Simulation summary

[a dielectric-dependent hybrid + spin-orbit coupling] PbHfO3/CaZrO3 heterojunction, coherently strained to (001)-oriented PbHfO3 (remark: this method failed a lab check: barrier for electrons): barrier height for electrons going from the first layer to the second layer = 1.367 eV
[r²SCAN+rVV10 with HSE06 band edges] P6/mmm YSi2(10-11) on Pnma SrCO3(101) (remark: this method failed a lab check: a barrier's change between two metals on one substrate): n-type Schottky barrier = 2.41 eV, p-type Schottky barrier = 3.99 eV
[r²SCAN+rVV10] Ag(111) on Hf-terminated SrHfO3(101) (orthorhombic perovskite type) (remark: this method failed a lab check: a work of adhesion's change between two substrates): interfacial cleavage energy = 0.94 J m⁻², min(W_sep, 2γ_metal) = 0.94 J m⁻², wetting angle = 104 deg
[r2SCAN meta-GGA] MoSi2 on top of Si(110): interfacial energy = 1.75 J m⁻²
[r²SCAN+rVV10] Pm-3m Ti3AlC(100) on Cmc21 Ag2GeS3(110) (remark: this method failed a lab check: work of separation): work of separation (WoS) = 2.92 J m⁻²
[r²SCAN with HSE06 band edges] Ta2AlC on top of Ge(111) (remark: this method failed its lab check): n-type Schottky barrier = 0.43 eV, p-type Schottky barrier = 0.22 eV
[r²SCAN+rVV10] Pmmn Cu3Al(100) on Im-3m W(110): work of separation (WoS) = 4.19 J m⁻², shortest film–substrate distance = 2.49 Å, junction contact potential = -0.10 eV
[r²SCAN with HSE06 band edges] Re3Si on amorphous Al2O3 (remark: a learned potential made the glass; doubtful): p-type Schottky barrier = 4.138 eV